Simulation summary

Mo$_{3}$CrV$_{8}$ (space group #12) by PBEsol+DMFT → largest lasting moment of a d shell in the paramagnet 0.229 μB, largest instantaneous moment of a d shell 1.986 μB, mass enhancement of the quasiparticles 1.256
Al$_{3}$Cu$_{3}$PtCo (space group #99) by PBEsol+DMFT → largest lasting moment of a d shell in the paramagnet 0.320 μB, largest instantaneous moment of a d shell 1.328 μB, mass enhancement of the quasiparticles 1.361
PtCo (space group #38) by PBEsol+DMFT → largest lasting moment of a d shell in the paramagnet 1.427 μB, largest instantaneous moment of a d shell 1.857 μB, mass enhancement of the quasiparticles 2.859
VB3 (space group R-3m) by PBEsol+DMFT → largest lasting moment of a d shell in the paramagnet 0.044 μB, largest instantaneous moment of a d shell 1.758 μB, mass enhancement of the quasiparticles 1.164
ordered Ti$_{0.25}$Zr$_{0.75}$Co (space group #47) by PBEsol+DMFT → largest lasting moment of a d shell in the paramagnet 0.392 μB, largest instantaneous moment of a d shell 1.611 μB, mass enhancement of the quasiparticles 1.496
TiHf$_{3}$C$_{2}$S$_{2}$ (space group #156) by PBEsol+DMFT → largest lasting moment of a d shell in the paramagnet 0.071 μB, largest instantaneous moment of a d shell 1.556 μB, mass enhancement of the quasiparticles 1.068
CoFe$_{7}$ (space group #139) by PBEsol+DMFT → largest lasting moment of a d shell in the paramagnet 2.024 μB, largest instantaneous moment of a d shell 2.472 μB
Fe6BSi2 (space group P-62m), +3% biaxial strain in the (0001) plane by PBEsol+DMFT → largest lasting moment of a d shell in the paramagnet 1.466 μB, largest instantaneous moment of a d shell 2.132 μB, mass enhancement of the quasiparticles 3.289